Calculated properties

DFT-PBEsol predicts that Hf2Zr2C3N [R3m] (uniaxially strained by +1% along [0001]) has a volume of 12 Å^3/atom.
SevenNet-l3i5+D3(BJ) (machine-learned potential) gives InScF6 [P-3m1] a volume of 13 Å^3/atom.
DFT-PBE predicts that a sheet of MoS2 (+1% uniaxial strain along a shortest lattice vector, other dimensions held) (remark: doubtful) has an orientationally averaged effective hole mass (harmonic average) of 2.729 m₀.
DFT-PBE gives Pb3Sn2Se2Te3 [I4mm] (uniaxially strained by +1.5% along [110]) a length of lattice vector a of 4.539 Å, a c of 32.08 Å, a ρ_calc of 7.034 g/cm3, a nearest-neighbor distance averaged over all atoms of 3.037 Å, a min. Sn–1NN distance of 3.042 Å and a longest Sn bond length in the first coordination shell of 3.356 Å.